Computed values

| Formula | Symmetry | Case | experiment | Functional | Remark | Result |
|---|---|---|---|---|---|---|
| LaYTaNbO8 | #3 | +0.75% (001) biaxial strain | - | DFT (PBE) | - | volume per atom 13.4 Å³ per atom |
| ordered W0.5Mo0.5S2 | - | 2D sheet, +3% in-plane uniaxial strain perpendicular to the shortest lattice vector | - | HSE06 hybrid DFT | - | calculated band-gap energy 2.20 eV |
| NbZr3O8 | #115 | -1% (001) biaxial strain | - | DFT (PBEsol) | - | lattice strain perpendicular to the (001) planes 0.500 % |
| In3Te2S | #164 | - | - | RPBE+D3 | - | DOS within ~0.2 eV of EF 0.434 states/eV per atom |
| MnMoCS | P-6m2 | - | - | PW91 | - | DOS within ~0.2 eV of EF 0.844 states/eV per atom; spin polarisation near the Fermi level 6.64 %; maximum site-projected spin moment 2.239 Bohr magnetons |
| TiTaSi4 | #22 | - | - | optB86b-vdW | - | DOS within ~0.2 eV of EF 0.261 states/eV per atom |
| Ti2CO6 | C222 | - | - | PET-OMAD-S (machine-learned potential) | - | volume per atom 15.0 Å³ per atom |
| 4H-GeC | P63mc | -1% biaxial strain in the (0001) plane | - | r2SCAN meta-GGA | - | a-axis length 3.195 angstrom; lattice constant c 10.60 angstrom; density 5.998 g/cm3; mean nearest-neighbour (NN) spacing 1.962 angstrom; shortest bond length from C to its first coordination sphere 1.962 angstrom; distance from C to its farthest first-shell neighbor 1.986 angstrom |
| CaInAs | #194 | - | - | DFT (PBEsol) | doubtful | DOS within ~0.2 eV of EF 0.516 states/eV per atom |
| ordered W0.75Mo0.25O3 | #107 | pressurized to 12 GPa | - | RPBE | doubtful | direction-averaged hole mass mh (harmonic mean) 1.642 m_e |
| wurtzite AlAs | #186 | fixed GaAs cell | unstrained AlAs (F-43m): shear modulus = 42.4 GPa, Young's modulus = 116 GPa | DFT (PBEsol) | - | Voigt–Reuss–Hill shear modulus 38.00 GPa; VRH Young's modulus 97.62 GPa; C11 131.9 GPa; C12 53.89 GPa; C13 39.21 GPa |
| ZrSi5C5Sn | #8 | - | - | DFT (PBEsol) | - | density 4.242 g/cm3; mean nearest-neighbour (NN) spacing 1.919 angstrom; a-axis length 11.27 angstrom; b 3.138 angstrom; lattice constant c 10.23 angstrom; cell angle beta (conventional cell) 117.3 ° |
| Sn2W2S7Se | P3m1 | - | - | PBE+D3(BJ) | - | density 6.347 g/cm3; mean nearest-neighbour (NN) spacing 2.515 angstrom; a-axis length 3.362 angstrom; lattice constant c 24.28 angstrom; average W-site bond length (6 nearest neighbors) 2.457 angstrom |
| Cs2PbGeCl6 | Fm-3m | - | - | PET-OMat-S+D3(BJ) (machine-learned potential) | - | formation enthalpy -1.70 eV/atom |
| ZrTaCoSi2 | #119 | -3% (001) biaxial strain | - | DFT (PBE) | - | volume per atom 15.5 Å³ per atom |
| rocksalt ZrS | - | - | - | DFT (PBEsol) | - | C44 29.70 GPa |
| WC-type CrC | #187 | - | - | DFT (PBEsol) | - | C13 222.4 GPa; C33 856.3 GPa; C44 315.6 GPa; Drude plasma energy ħω_p averaged over directions 4.073 eV; in-plane Drude plasma frequency 3.673 eV; c-axis Drude plasma frequency 4.772 eV |
| InGaPAs | R3m | +1.5% uniaxial strain along [0001] | - | PET-OMat-S (machine-learned potential) | without LO-TO splitting | highest phonon wavenumber at q = 0 (without LO–TO splitting) 297 cm⁻¹ |
| KSc2CuO4 | #12 | - | - | DFT (PBEsol) | - | volume per atom 13.3 Å³ per atom |
| Ba2HgB2O6 | R-3m | - | - | DFT (PBEsol) | doubtful | direction-averaged hole mass mh (harmonic mean) 1.348 m_e |
| BNbO4 | I41/amd | - | - | r2SCAN0 | - | calculated band-gap energy 5.15 eV |
| Cu2PbSnSe4 | #82 | - | - | PET-OMat-S+D3(BJ) (machine-learned potential) | - | volume per atom 26.4 Å³ per atom |
| CdZnO2 | P3m1 | - | - | r2SCAN meta-GGA | - | CBM effective mass 0.10 m_e |
| w-AlN | - | - | band gap = 6.05 eV (2H, direct) | B3LYP | - | calculated lowest direct bandgap 6.017 eV |
| BaTi3O6 | #123 | - | - | DFT (PBEsol) | - | a-axis length 3.921 angstrom; lattice constant c 7.638 angstrom; density 5.330 g/cm3; mean nearest-neighbour (NN) spacing 2.065 angstrom |
| WSSe | - | sheet | - | DFT (PBE) | - | mean 2D Young's modulus 129.6 N/m |
| ordered MgGe0.5Si0.5N2 | #7 | - | - | DFT-LDA | - | direction-averaged hole mass mh (harmonic mean) 1.610 m_e |
| Cd3S2Se | #12 | -1.2% (001) biaxial strain | - | DFT (PBEsol) | - | distance from Se to its farthest first-shell neighbor 2.855 angstrom; lattice strain perpendicular to the (001) planes 1.118 % |
| Nb2CN | #47 | P4/mmm ordering | - | SevenNet-l3i5 (machine-learned potential) | - | volume per atom 11.3 Å³ per atom |
| In2AlP3 | #156 | uniaxial strain ∥ [0001]: +1.6%, transverse dimensions constant | - | GLLB-SC | - | direction-averaged hole mass mh (harmonic mean) 0.247 m_e |
| FeCo2PdNi4 | #115 | - | - | RPBE | - | formation enthalpy -0.01 eV/atom |
| Ag3In | #164 | -1.2% (0001) biaxial strain | - | r2SCAN meta-GGA | - | lattice strain perpendicular to the (0001) planes 0.996 % |